Ca2InRhO6 (P21/c), (010) surface, ending in O over O, from the bulk band edges | HSE06 | E_vac − E_CBM 4.20 eV
V₂Ti₂GeSi (P4mm, tetragonal), (101) facet, terminated by half a layer of Ti over Ti and V | r2SCAN | vacuum work function 3.41 eV
AlTi4N3 (P63/mmc), dilute Co solute | r2SCAN (remark: it replaces Al; with a chemical potential of -0.69 eV for the replaced atom) | solution enthalpy referenced to the pure solute element 0.87 eV
RhPSe (P2₁3, cubic), V_Se defect | r2SCAN with HSE06 band edges (remark: further charges may be stable) | emission FWHM at room temperature for electron capture in charge state +1 0.26 eV
AuInTe2 (Pbcn) | r2SCAN+rVV10 | calculated monolayer band gap 1.88 eV | calculated smallest direct gap of the isolated layer 2.07 eV | calculated energy gap of an isolated layer including spin–orbit effects 1.78 eV
Hf₃SiO₈ (I4̄2m, tetragonal), V_Hf defect, Wyckoff position 4d (0, 0.5, 0.25) | r2SCAN with HSE06 band edges (remark: further charges may be stable) | ε(3−/4−) − E_v 1.70 eV | E_c − ε(3−/4−) 4.61 eV
Sr3WO6 (R-3), interstitial Sr | DD-RSH-CAM (remark: further charges may be stable) | ε(2+/+) − E_v 4.54 eV | E_c − ε(2+/+) 1.82 eV
MoCuF₆ (P1̄, triclinic), (010) facet, terminated by F over F and F | r2SCAN+U | specific surface energy 0.20 J/m²
CuPt-ordered AlGaAs₂, Al_Ga defect, at the chemical potential limit most favorable to the defect | r2SCAN with HSE06 band edges | formation energy (E_F = E_g/2) 0.02 eV
PrLi₃Sb₂ (P3̄m1, trigonal), (101̄0) facet, terminated by Li (out of LiSb) over Sb (out of LiSb) and LiPr | r2SCAN | Li surface-atom displacement along the outward normal, referenced to the slab center 0.02 angstrom
Ca₃SrTe₄ (Cmmm, orthorhombic), V_Te defect, crystallographic site 4i, (x, y, z) = (0, 0.25, 0) | DD-RSH-CAM (remark: further charges may be stable) | ε(2+/+) − E_v 1.40 eV | E_c − ε(2+/+) 1.36 eV | ε(+/0) − E_v 2.19 eV | E_c − ε(+/0) 0.57 eV
CaB₄ (P4/mbm, tetragonal), (001) facet, terminated by half a layer of Ca over B | r2SCAN | Ca surface-atom displacement along the outward normal, referenced to the slab center -0.24 angstrom
Mg₂Ca₂As₃ (C2/m, monoclinic), (100) facet, terminated by Ca over As, from the bulk band edges | r2SCAN | ionization energy 2.35 eV
VMgBiO₅ (P2₁/c, monoclinic), Sn_Bi defect | r2SCAN with HSE06 band edges (remark: further charges may be stable) | ε(+/−) − E_v 2.43 eV | E_c − ε(+/−) 1.97 eV
ZnBaAsF (P4/nmm, tetragonal), (101) facet, terminated by Ba over ZnF, from the bulk band edges | r2SCAN | E_vac − E_CBM 1.85 eV
CdGe₂Br₆ (C2/m, monoclinic) | HSE06 | calculated monolayer band gap 3.45 eV